formula  case  functional  remark  Al–N distance (attacked atom to leaving atom) [Å]  distance from the molecule-derived O to the attacked Al site [Å]  d(O_molecule–H_transferred) [Å]  distance between the leaving-group nitrogen and the transferring hydrogen [Å]
amorphous Al$_{3}$O$_{3}$N network  reaction Al-N + H2O → Al-OH + H-N of one molecule with one Al-N bond, at one 1.78 Å bond picked as typical, with the attacked Al bonded to 2 O and 2 N, and the leaving N to 4 Al at angles of 94°, 110° and 116° to the bond, at the transition state  r²SCAN+rVV10  a learned potential made the glass; other bonds change too; the attacked bond doesn't fully break; a higher saddle may lie on the way  1.86  1.81  2.16  1.03